DFT results

formula, space group, system, functional, remark, isotropic ¹³C hyperfine coupling a [MHz], axial ¹³C hyperfine coupling b (A∥ = a + 2b) [MHz], net spin on the atom (in its Voronoi cell) [electrons], net s spin on the atom (in its PAW sphere) [electrons], net p spin on the atom (in its PAW sphere) [electrons]
cubic C, "Fd-3m, cubic", "vacancy–Mg defect pair (Vac_C–Mg_C), charge +1, spin 3/2, about C2h symmetry, nucleus: C with 4 C at 1.53 to 1.54 Å, 2.41 Å from the atom with the most spin, mean of 4 alike", hybrid DFT (HSE06), a state with opposed spins is lower; the ground state is unsure, 8.57, 1.79, 0.037, 0.004, 0.024